{"compound": "Sn4S5Te2Se", "system": "sheet, +0.5% biaxial strain in its plane", "method": "MACE-MPA-0 (machine-learned potential)", "strain energy [meV/atom]": 0.482, "average in-plane stress (tensile positive) [N/m]": 0.360}
{"compound": "ordered In0.5Ga0.5N", "space_group": "P3m1", "system": "uniaxially strained by -1% along [0001]", "method": "PET-OMAD-S (machine-learned potential)", "strain energy [meV/atom]": 1.058, "uniaxial normal stress (compression negative) [GPa]": -2.476}
{"compound": "As2Cu3I2Ta", "space_group": "Cmm2", "system": "(010)-plane biaxial strain: +1.5%", "method": "PET-MAD-S 1.6 (machine-learned potential)", "strain energy [meV/atom]": 2.194, "⟨σ_∥⟩ (tension positive) [GPa]": 0.890}
{"compound": "elemental bismuth-IV", "space_group": "Cmce", "system": "(001)-plane biaxial strain: +1%", "method": "PET-OMat-S (machine-learned potential)", "strain energy [meV/atom]": 1.027, "⟨σ_∥⟩ (tension positive) [GPa]": 0.484}
{"compound": "ordered Cd0.5Hg0.5Te", "space_group": "P-4m2", "system": "uniaxially strained by -1% along [100]", "method": "Stillinger-Weber (force field)", "strain energy [meV/atom]": 0.504, "uniaxial normal stress (compression negative) [GPa]": -0.477}
{"compound": "ordered Hf0.5Zr0.5O2", "space_group": "P-4m2", "system": "(100)-plane biaxial strain: +3%", "method": "LAK", "strain energy [meV/atom]": 13.35, "⟨σ_∥⟩ (tension positive) [GPa]": 6.072}
{"compound": "Al3C5Zr3", "space_group": "P6_3/mmc", "system": "(11-20)-plane biaxial strain: -3.6%", "method": "PET-OMat-S (machine-learned potential)", "strain energy [meV/atom]": 43.42, "⟨σ_∥⟩ (tension positive) [GPa]": -16.49}
{"compound": "WO3 (tungstia)", "space_group": "P4/nmm", "system": "(001)-plane biaxial strain: +1.5%", "method": "DFT (PBEsol)", "strain energy [meV/atom]": 8.967, "⟨σ_∥⟩ (tension positive) [GPa]": 7.157}
{"compound": "AgAuMg2", "space_group": "Fm-3m", "system": "(111)-plane biaxial strain: +3%", "method": "DFT-LDA", "remark": "doubtful", "strain energy [meV/atom]": 15.69}
{"compound": "Au3Pd", "space_group": "C2/m", "system": "(100)-plane biaxial strain: +2.4%", "method": "EAM (force field)", "strain energy [meV/atom]": 10.89, "⟨σ_∥⟩ (tension positive) [GPa]": 4.134}
{"compound": "1T-hafnium(IV) selenide", "space_group": "P-3m1", "system": "(0001)-plane biaxial strain: +0.75%", "method": "PBE+D3(BJ)", "strain energy [meV/atom]": 0.836, "⟨σ_∥⟩ (tension positive) [GPa]": 1.029}
{"compound": "WC (tungsten monocarbide)", "space_group": "Cmcm", "system": "uniaxially strained by -2.4% along [100]", "method": "SevenNet-l3i5 (machine-learned potential)", "strain energy [meV/atom]": 7.780, "uniaxial normal stress (compression negative) [GPa]": -9.788}
{"compound": "HfNb2O8Zr", "space_group": "P-4m2", "system": "(001)-plane biaxial strain: -3%", "method": "DFT (PBE)", "strain energy [meV/atom]": 37.12, "⟨σ_∥⟩ (tension positive) [GPa]": -17.96}
{"compound": "HfZrNbN3", "space_group": "P3m1", "system": "+4.5% uniaxial strain along [0001], other dimensions held", "method": "PET-OMAD-S (machine-learned potential)", "strain energy [meV/atom]": 25.75, "uniaxial normal stress (compression negative) [GPa]": 15.27}
{"compound": "ordered Mg0.2Zn0.8O", "space_group": "R3m", "system": "(10-10)-plane biaxial strain: +2%", "method": "MACE-MPA-0 (machine-learned potential)", "strain energy [meV/atom]": 5.680, "⟨σ_∥⟩ (tension positive) [GPa]": 3.628}
{"compound": "GaP (gallium monophosphide)", "space_group": "R-3m", "system": "(11-20)-plane biaxial strain: -0.5%", "method": "MACE-MPA-0+D3(BJ) (machine-learned potential)", "strain energy [meV/atom]": 0.543, "⟨σ_∥⟩ (tension positive) [GPa]": -0.851}
{"compound": "ZrVC2", "space_group": "C2/m", "system": "+0.8% uniaxial strain along [100]", "method": "PET-OMat-S (machine-learned potential)", "strain energy [meV/atom]": 0.745, "uniaxial normal stress (compression negative) [GPa]": 2.717}
{"compound": "AuCsSe", "space_group": "Cmcm", "system": "uniaxially strained by +3.6% along [100]", "method": "DFT (PBE)", "strain energy [meV/atom]": 3.810, "uniaxial normal stress (compression negative) [GPa]": 0.823}
{"compound": "GeO8SiZr2", "space_group": "I-4", "system": "uniaxially strained by -0.8% along [100]", "method": "DFT (PBE)", "strain energy [meV/atom]": 0.621, "uniaxial normal stress (compression negative) [GPa]": -2.202}
{"compound": "Ca3Pb", "space_group": "Pm-3m", "system": "(110)-plane biaxial strain: -2%", "method": "DFT (PBEsol)", "strain energy [meV/atom]": 6.246, "⟨σ_∥⟩ (tension positive) [GPa]": -1.587}
{"compound": "ordered CdS0.6Se0.4", "space_group": "R3m", "system": "(0001)-plane biaxial strain: -1%", "method": "Stillinger-Weber (force field)", "strain energy [meV/atom]": 2.103, "⟨σ_∥⟩ (tension positive) [GPa]": -1.317}
{"compound": "CFKO3Sr", "space_group": "P-6m2", "system": "(0001)-plane biaxial strain: -2%", "method": "DFT (PBE)", "strain energy [meV/atom]": 5.459, "⟨σ_∥⟩ (tension positive) [GPa]": -2.432}
{"compound": "TiO2 (titanium(IV) oxide)", "space_group": "Fd-3m", "system": "(110)-plane biaxial strain: -0.75%", "method": "GFN1-xTB (tight binding)", "strain energy [meV/atom]": 0.674, "⟨σ_∥⟩ (tension positive) [GPa]": -0.681}
{"compound": "GaNV2 MAX phase", "system": "uniaxially strained by +2% along [0001]", "method": "CHGNet 0.3.0 (machine-learned potential)", "strain energy [meV/atom]": 1.171, "uniaxial normal stress (compression negative) [GPa]": 1.610}